1. Tb₂MgPd₂ (#127): DFT-r2SCAN D(E_F) 0.70 per eV per atom
2. Ba₂Au₄Ga₃Bi (#115): DFT-r2SCAN Ba 5p electron count per atom (filled states) 6.0, occupied Ba 5p band centre relative to E_F -13.84 eV, Au 5d electron count per atom (filled states) 9.7, occupied Au 5d band centre relative to E_F -4.87 eV, Ga 4s electron count per atom (filled states) 1.6, occupied Ga 4s band centre relative to E_F -6.13 eV
3. ZrTiGe (#189): DFT-r2SCAN V_zz at the Zr nucleus -2.64 ×10²¹ V/m², η of the EFG at Zr 0.70, unsigned quadrupole coupling constant (QCC) of Zr 11.2 MHz, highest pure quadrupole resonance frequency of zirconium 3.13 MHz, V_zz at the Ti nucleus 1.79 ×10²¹ V/m², η of the EFG at Ti 0.74
4. CsTlGeO₂Se (#2): r2SCAN+rVV10 E_hull 85 meV atom⁻¹, atomisation energy per atom 3.95 eV per atom, ρ_calc 5.78 g/cm³, E_form (SOC) -1.333 eV per atom
5. Gd₂Ir₃Al₉ (#63): DFT-r2SCAN Gd 5d electron count per atom (filled states) 2.5, occupied Gd 5d band centre relative to E_F -2.44 eV, Gd 4f electron count per atom (filled states) 7.0, occupied Gd 4f band centre relative to E_F -4.98 eV, Ir 5d electron count per atom (filled states) 8.2, occupied Ir 5d band centre relative to E_F -3.17 eV
6. Ca₂PdGa₁₀ (#139): DFT-r2SCAN wavelength of the reflectance dip 740 nm, R at the reflectance dip 54 %
7. V₁₂RhSn₃ (#47): DFT-r2SCAN magnetic moment 0.00 μB/atom
8. LaScZn₁₇ (#160): DFT-r2SCAN bulk elastic modulus 92 GPa